{"compound": "strontium cerate(11-20) surface", "space_group": "P3m1", "system": "d_slab = 3.9 Å", "method": "DFT-PBE", "separation of the film's two opposite outermost atomic planes [angstrom]": 2.290}
{"compound": "W3MoS2Te6", "space_group": "Pm", "method": "DFT (LDA)", "electronic density of states near the Fermi level (within about 0.4 eV) [states/eV per atom]": 0.323}